Calculations on r-boron monosulfide with r2SCAN+rVV10 yield a Pugh ratio (K/G) of 1.23, a longitudinal sound velocity v$_{L}$ of 6.93 km s⁻¹, a transverse sound velocity of 4.33 km s⁻¹, an average sound velocity of 4.77 km s⁻¹, a characteristic Debye temperature Θ of 593 K and an amorphous limit of the lattice thermal conductivity of 1.5 W/m-K.
Calculations on Cs$_{3}$HSe$_{2}$O$_{8}$ in C2/c, #15 with r²SCAN yield a shear modulus μ of 9.1 GPa, an E of 23.8 GPa, a Poisson's ratio of 0.31, a density of 4.12 g/cm^3, a B of 20.6 GPa and an A$_{U}$ of 1.1.
Calculations on RbCrSe$_{2}$ in R-3m, #166 with r2SCAN+rVV10 yield a volume of 24.4 Å³/atom.
Calculations on HgC$_{4}$N$_{2}$H$_{4}$Br$_{2}$ in Imma, #74 with r2SCAN+rVV10 yield a Pugh ratio (K/G) of 3.22, a longitudinal sound velocity v$_{L}$ of 2.46 km s⁻¹, a transverse sound velocity of 1.15 km s⁻¹, an average sound velocity of 1.30 km s⁻¹, a characteristic Debye temperature Θ of 160 K and an amorphous limit of the lattice thermal conductivity of 0.46 W/m-K.
With r2SCAN+rVV10, we obtain for La$_{4}$BiTe$_{3}$ in I4/mmm, #139 a mean ε2 over 800–2500 nm (interband only, no Drude term) of 2.1.
With r2SCAN+rVV10, we obtain for C$_{6}$H$_{8}$I$_{4}$N$_{4}$Pb in C2/c, #15 a shortest N–H distance of 1.03 Å, a shortest C–H distance of 1.08 Å, a shortest C–N distance of 1.34 Å, a shortest H–I distance of 2.53 Å and a shortest Pb–I distance of 3.17 Å.
With r²SCAN, we obtain for Mg$_{6}$Pd$_{7}$Al$_{16}$ in Fm-3m, #225 an ε$_{2}$ at 3 eV excluding the intraband (Drude) term of 15 and an ε$_{2}$ at 5 eV excluding the intraband (Drude) term of 5.2.
With r²SCAN, we obtain for Li$_{3}$AgPu$_{2}$Se$_{6}$ in C2/m, #12 an EFG V$_{zz}$ (Ag) of 1.11 ×10²¹ V/m² and an electric field gradient asymmetry η at the silver nucleus of 0.40.
Calculations on LaPmO$_{2}$Br$_{2}$ in P4mm, #99 with HSE (remark: 4f levels left out) yield a calculated smallest direct gap of 5.35 eV.
Calculations on Sr2Mg6Ga3 in P-62m with r²SCAN yield a Sr 4d contribution to N(E$_{F}$) in states per eV per Sr atom of 0.65, a Ga 4s contribution to N(E$_{F}$) in states per eV per Ga atom of 0.027 and a Ga 4p contribution to N(E$_{F}$) in states per eV per Ga atom of 1.07.
Calculations on Ba$_{3}$Ag$_{2}$Sn$_{7}$ in Cmmm, #65 with r²SCAN yield an ω$_{p}$ of 3.18 eV, a Fermi velocity v$_{F}$ (rms) of 5.24 ×10⁵ m/s, a ρ$_{0λ}$ product of 28.0 ×10⁻¹⁶ Ω m², a smallest principal plasma frequency of 2.05 eV, a plasma frequency along the direction where it is highest of 3.82 eV and a ρλ along the most favorable axis of 20.4 ×10⁻¹⁶ Ω m².
With r²SCAN, we obtain for LaAgOTe in P4/nmm, #129 an average electron effective mass of 1.10 m₀.